First-principles data

InAl3Sr2S8 (Pm, #6) by PBE (remark: doubtful) → hole mass (harmonic mean over directions) 0.959 m_e
TiSiO4 (Cmmm) by LAK → hole mass (harmonic mean over directions) 1.767 m_e
MgGeO3 (C2/m) by PBEsol → hole mass (harmonic mean over directions) 2.843 m_e, shear modulus (Hill average) 71.08 GPa, Young's modulus (Hill average) 179.8 GPa, Poisson's ratio (Hill average) 0.265, longitudinal speed of sound in a polycrystal 7.087 km/s, transverse speed of sound in a polycrystal 4.008 km/s [expt.: MgGeO3 (ilmenite structure, R-3): longitudinal speed of sound = 7.97 km/s (polycrystal), transverse speed of sound = 4.21 km/s (polycrystal)]
TiHfLa2O7 (Imma, #74) by PBEsol → hole mass (harmonic mean over directions) 0.667 m_e, energy of mixing from La2Hf2O7 and La2Ti2O7 in the Fd-3m structure 3.249 meV/atom
Zn2SnSiO6 (R3) by r2SCAN → hole mass (harmonic mean over directions) 2.506 m_e, energy of mixing from ZnSnO3 and ZnSiO3 in the R3c structure 12.03 meV/atom
Zn2RbCsBr6 (P-6m2, #187) by PBE (remark: doubtful) → hole mass (harmonic mean over directions) 1.230 m_e
Si2N2O (Cmc21) by WC → hole mass (harmonic mean over directions) 2.321 m_e
Ca3As2O8 (R-3m, #166) by r2SCAN (remark: doubtful) → hole mass (harmonic mean over directions) 2.162 m_e
ordered Zn0.25Cd0.75Se (I-42m, #121), two-dimensional (2D) nanosheet, number of layers: 2 by LDA → hole mass (harmonic mean over directions) 0.527 m_e
HfZr5N8 (R-3m) by revPBE → hole mass (harmonic mean over directions) 0.638 m_e, energy of mixing from Hf3N4 and Zr3N4 in the Fd-3m structure -2.418 meV/atom
Sc2InAlGaN5 (Cm) by vdW-DF-cx → hole mass (harmonic mean over directions) 0.485 m_e
K4Na4SiGe3As8 (C2) by PBE → hole mass (harmonic mean over directions) 1.434 m_e, energy of mixing from KNaGeAs2 and KNaSiAs2 in the Ima2 structure 0.547 meV/atom
ScBi3O4Se2 (Amm2) by PBEsol → hole mass (harmonic mean over directions) 0.677 m_e, highest zone-centre vibration of the computed cell 556.7 cm⁻¹
Mo4SeS3Te4, two-dimensional (2D) nanosheet by PBE → hole mass (harmonic mean over directions) 5.290 m_e
ordered InSe0.5S0.5 (P6_3mc, #186) by PBE+D3(BJ) → hole mass (harmonic mean over directions) 0.203 m_e
Cd2MgZn7Te10 (Pm) by PBEsol → hole mass (harmonic mean over directions) 0.240 m_e, energy of mixing from CdZn4Te5 and CdMg4Te5 in the R3m structure 5.026 meV/atom